DFT-HSE06 gives the V_Ga-V_P complex in 3C-GaP (charge +2, spin 1, about Cs symmetry, nucleus: P with 3 Ga at 2.35 to 2.36 Å, with the most spin) (remark: the isotropic part lacks core polarization) a ³¹P isotropic hyperfine interaction a_iso of 233 MHz and an axial hyperfine parameter b of phosphorus-31 (with A∥ = a + 2b) of 92.9 MHz. DFT-HSE06 predicts that P_i in zinc blende InP (charge +2, spin 1/2, about C3v symmetry, nucleus: P with 3 P at 2.34 Å and 3 In at 2.91 Å, part of the defect and with the most spin) (remark: this charge is never the stable one; the isotropic part lacks core polarization) has a ³¹P isotropic hyperfine interaction a_iso of 494 MHz and an axial hyperfine parameter b of phosphorus-31 (with A∥ = a + 2b) of 183 MHz.